DFT-r2SCAN predicts that a disordered solid solution of (Y₀.₈₇₅Gd₀.₁₂₅)₂O₃ (Ia-3) has a mean abs. μ_spin in Gd spheres of 6.85 Bohr magnetons.
r²SCAN+rVV10 predicts that a disordered solid solution of (Bi₀.₆₂₅Cr₀.₃₇₅)₂Te₃ (R-3m) has a mean abs. μ_spin in Cr spheres of 3.28 Bohr magnetons and a mean abs. μ_spin in Te spheres of 0.10 Bohr magnetons.
DFT-r2SCAN gives a disordered solid solution of Ni₂₁Sn₂P₁.₃₃₃B₄.₆₆₇ (Fm-3m) a mean abs. μ_spin in Ni spheres of 0.06 Bohr magnetons.
r²SCAN+U gives a disordered solid solution of LuV₀.₇₅Ni₀.₂₅O₃ (Pnma) a mean abs. μ_spin in V spheres of 1.28 Bohr magnetons and a mean abs. μ_spin in Ni spheres of 1.67 Bohr magnetons.
r²SCAN+U predicts that a disordered solid solution of Gd₀.₁₂₅Ca₀.₈₇₅TiO₃ (Pnma) has a mean abs. μ_spin in Gd spheres of 6.86 Bohr magnetons and a mean abs. μ_spin in Ti spheres of 0.10 Bohr magnetons.
r²SCAN+U predicts that a disordered solid solution of GdTi₀.₂₅Sc₀.₇₅O₃ (Pnma) has a mean abs. μ_spin in Gd spheres of 6.84 Bohr magnetons and a mean abs. μ_spin in Ti spheres of 0.66 Bohr magnetons.
r²SCAN+U predicts that a disordered solid solution of V₂.₂₅Ti₀.₇₅O₅ (P-1) (remark: The cell didn't keep the structure that is given, since the atoms of one kind of site moved 0.08 Å together, so its values are those of a distorted form) has a mean abs. μ_spin in V spheres of 1.43 Bohr magnetons and a mean abs. μ_spin in Ti spheres of 0.08 Bohr magnetons.
DFT-r2SCAN gives a disordered solid solution of GdGa₀.₂₅Sc₀.₇₅O₃ (Pnma) a mean abs. μ_spin in Gd spheres of 6.85 Bohr magnetons.
DFT-r2SCAN predicts that a disordered solid solution of Sr(O₀.₇₅N₀.₂₅)₂ (I4/mmm) has a mean abs. μ_spin in N spheres of 0.27 Bohr magnetons.
r²SCAN+rVV10 predicts that a random alloy of Cd0.25Mn0.75Se (P63mc) has a mean abs. μ_spin in Mn spheres of 4.25 Bohr magnetons.
DFT-r2SCAN gives a disordered solid solution of GdYBiO₂ (I4/mmm) a mean abs. μ_spin in Gd spheres of 6.85 Bohr magnetons.
DFT-r2SCAN gives a disordered solid solution of Y₂.₅Zr₂.₅Ge₃ (P6₃/mcm) a mean abs. μ_spin in Zr spheres of 0.14 Bohr magnetons.
DFT-r2SCAN gives a disordered solid solution of Mn₀.₂₅Y₀.₇₅CoGe (Pnma) (remark: One of its two starts of the spins gave no result, and may have been far lower, so its energies are only upper limits) a mean abs. μ_spin in Mn spheres of 3.99 Bohr magnetons and a mean abs. μ_spin in Co spheres of 1.18 Bohr magnetons.
r²SCAN+U predicts that a disordered solid solution of Sr₂Co₀.₅Ca₀.₅WO₆ (P-1) has a mean abs. μ_spin in Co spheres of 2.63 Bohr magnetons.
DFT-r2SCAN gives a random alloy of W0.75Cr0.25B (I41/amd) a mean abs. μ_spin in Cr spheres of 1.34 Bohr magnetons.
r²SCAN+rVV10 predicts that a disordered solid solution of (As₀.₉₅₈₅Ni₀.₀₄₁₅)₂Se₃ (P2₁/c) has a mean abs. μ_spin in Ni spheres of 0.84 Bohr magnetons.